Calculated properties

With r²SCAN on HSE06 geometries, we obtain for F on O's site next to Mg on Si's site in alpha-quartz SiO2 [P3221] (charge 0, spin 1/2, about C1 symmetry, nucleus: O with 1 Si at 1.57 Å and 1 Mg at 1.82 Å, 2.97 Å from the atom with the most spin) (remark: HSE06, which gave the structure, may spread the hole too far; in a test radical the isotropic part was over 25% off the all-electron value) an isotropic ¹⁷O HFCC of -12.1 MHz and an axial component of the ¹⁷O hyperfine tensor, (A∥ − A_iso)/2 of -15.1 MHz.
With DD-PBE0 on HSE06 geometries, we obtain for interstitial O in HfO2 [Pca21] (charge -1, spin 1/2, about C1 symmetry, nucleus: O with 1 O at 2.00 Å and 3 Hf at 2.06 to 2.32 Å, part of the defect, 2.0 Å from the atom with the most spin) (remark: this charge is never the stable one; the electron may be partly the host's own) an isotropic ¹⁷O HFCC of -82.4 MHz, an axial component of the ¹⁷O hyperfine tensor, (A∥ − A_iso)/2 of -60.9 MHz, a ¹⁷O quadrupolar coupling constant CQ of -6.31 MHz and an atomic spin population (Voronoi partitioning) of 0.370 electrons.